First-principles data

Q: What does rev-vdW-DF2 give for GaBNAs (#187)?
A: The mean atomic volume is 16.3 Å^3/atom.